{"formula": "BiGaAl₂S₆", "sg": "No. 15", "xc": "r2SCAN+rVV10 and r2SCAN", "Froehlich coupling parameter of the electron polaron": 2.50, "e⁻ polaron binding energy [meV]": 64, "e⁻ polaron eff. mass [m₀]": 1.3, "α_h": 3.86, "hole polaron binding energy [meV]": 109, "mean energy of the longitudinal polar phonons [meV]": 26}
{"formula": "ZnGeSe2", "sg": "P3m1", "xc": "r2SCAN+rVV10", "1D u_rms(Zn) at 298 K [Å]": 0.114, "1D u_rms(Ge) at 298 K [Å]": 0.119, "1D u_rms(Se) at 298 K [Å]": 0.104}
{"formula": "NbCoGe", "sg": "F-43m", "xc": "r²SCAN", "remark": "without LO-TO splitting", "ω_max(Γ) [cm-1]": 279}
{"formula": "NaEuAsS₄", "sg": "No. 40", "xc": "PBEsol+U", "remark": "signs depend on the cell's orientation", "d15 coefficient [pC/N]": 28.9, "d24 coefficient [pC/N]": -10.6, "d31 coefficient [pC/N]": 15.7, "d32 coefficient [pC/N]": -3.8, "d33 coefficient [pC/N]": -11.1}